With PET-OMAD-S (machine-learned potential), we obtain for a neutral vacancy on the Ba sublattice in PdBaP in P2_13 (24-atom cell, from the pure elements) an energy of formation of 2.86 eV.
Calculations on an As-on-Te substitution in TlHgKTe in F-43m (1 in 8) with r2SCANh yield a net magnetic moment of the simulation cell (spin only) of 1 Bohr magnetons and a maximum spin magnetic moment on a single atom of 0.270 Bohr magnetons.
Calculations on a nanosheet of AuHS in Aem2 (1 layer) with HSE06+D3 yield a theoretical bandgap energy of 2.93 eV.
With r2SCAN, we obtain for AlGaPAs (11-20) in P3m1 (7.8 Å film) an IP of 5.73 eV.